Computed values

| crystal | space group | system | method | remark | result | lab value |
|---|---|---|---|---|---|---|
| K2SrCd2Te4 | C2/m | -0.8% biaxial strain in the (010) plane | PBEsol | - | m_e* 0.18 m0 | - |
| orthorhombic lanthanum platinum selenide (La4PtSe3) | Cmmm, #65 | - | PET-OMAD-S (machine-learned potential) | - | atomic volume 27 Å³/atom | - |
| monoclinic Fe2Pd2Ni3 intermetallic | C2/m, #12 | biaxially strained by +0.8% in the (001) plane | PBEsol | - | net spin moment 1.2 Bohr magnetons per atom | - |
| monoclinic Ni2Fe intermetallic | P2/m, #10 | - | EAM (force field) | - | atomic volume 10 Å³/atom | - |
| orthorhombic AsNO | I2_12_12_1, #24 | - | r²SCAN | - | bulk modulus K 46 GPa | - |
| In2Ga5P5Sb2 | R3m | at 1 GPa | HSE06 | - | theoretical minimum vertical band gap 0.408 eV | - |
| chalcopyrite ZnSiP2 | I-42d | -2.4% biaxial strain in the (110) plane, other dimensions held | GLLB-SC | - | hole effective mass (harmonic mean over directions) 0.317 m0 | unstrained ZnSiP2 (I-42d): hole mass = 0.4 m_e (300 K, Hall effect) |
| tetragonal ScPtCo2 intermetallic | P4/mmm, #123 | 90° spiral magnetic order | HSE06 | - | theoretical band gap 0.0 eV | - |
| cubic perovskite CsMnCl3 | - | biaxially strained by -3% in the (001) plane | PBEsol+SOC | - | net spin moment 0.0 Bohr magnetons per atom | - |
| trigonal B4NAsSb2 | P3m1, #156 | - | PBEsol | - | atomic volume 14 Å³/atom | - |
| Cd4SSe2Te | R3m | - | PBEsol | - | atomic volume 23 Å³/atom | - |
| triclinic SbPS2Se2 | P1, #1 | - | PBEsol | - | heat of formation -0.1 eV atom⁻¹ | - |
| rhombohedral Lu2SbBi | R-3m, #166 | - | PET-OMat-S (machine-learned potential) | - | lowest q = 0 optical phonon frequency ν_opt (minus sign if imaginary) 75.77 cm^-1 | - |
| monoclinic Fe2CoMn3 intermetallic | P2/m, #10 | under 8 GPa pressure | HSE12s | - | average DOS within approximately ±0.4 eV of the Fermi level 0.329 states/eV per atom; max. atomic spin moment m_s 3.814 μ_B | - |
| tetragonal zirconium niobium nitride (Zr4NbN4) | I4/m, #87 | - | MACE-MPA-0 (machine-learned potential) | - | Voigt–Reuss–Hill shear modulus 102.1 GPa; Hill-averaged Young's modulus 264.3 GPa; elastic constant C11 346.7 GPa; elastic constant C12 165.9 GPa; elastic constant C13 119.6 GPa; elastic constant C33 423.3 GPa | - |
| trigonal PoBiBr | P3m1, #156 | +3% axial strain in the [11-20] direction | HSE06+D3 | - | theoretical band gap 1.2 eV | - |
| cubic CsAsCl6 | F-43m, #216 | - | PET-OMat-S (machine-learned potential) | - | atomic volume 37 Å³/atom | - |
| IrB | Cmcm | +3% biaxial strain in the (010) plane | r²SCAN | - | lattice constant a 4.109 Å; b 5.717 Å; c lattice constant 4.053 Å; D_calc 14.16 g cm⁻³; ⟨d_NN⟩ 2.091 Å; shortest B–X distance (X in the first shell) 2.091 Å | - |
| tetragonal AgCu intermetallic | P4/mmm, #123 | uniaxial ε_[100] = +2%, ε_⊥ = 0 | r²SCAN | - | ⟨d_NN⟩ 2.714 Å; shortest Cu–X distance (X in the first shell) 2.714 Å; distance from Cu to its farthest first-shell neighbor 2.866 Å | - |
| cubic Fe3Al intermetallic | Fm-3m, #225 | -3.6% axial strain in the [111] direction | PBEsol | - | lattice constant a 5.618 Å; D_calc 7.295 g cm⁻³; ⟨d_NN⟩ 2.360 Å; shortest Fe–X distance (X in the first shell) 2.356 Å; distance from Fe to its farthest first-shell neighbor 2.458 Å; strain averaged over the two transverse directions 0.607 % | unstrained Fe3Al (BiF3 type (D03), Fm-3m): a = 5.792 Å; unstrained Fe3Al (Fm-3m): density = 6.7 g/cm³ |
| trigonal In2B6N5P3 | P3m1, #156 | - | HSE06 | - | average DOS within approximately ±0.4 eV of the Fermi level 0.035 states/eV per atom | - |
| monoclinic HAlTeO5 | C2/c, #15 | - | HSE06 | - | heat of formation -1.5 eV atom⁻¹ | - |
| monoclinic ordered Al2Te1.5S1.5 | Cm, #8 | - | SCAN | doubtful: it includes the strain energy of another functional's geometry | heat of formation -0.9 eV atom⁻¹ | - |
| tetragonal AlTiPt6 intermetallic | P4/mmm, #123 | - | r²SCAN | - | atomic volume 15 Å³/atom | - |